B19 IrW, +1.5% biaxial strain in the (100) plane by r2SCAN => longest Ir–X distance (X = first-shell neighbor) 2.852 Å, εzz (z normal to the (100) plane) -0.956 %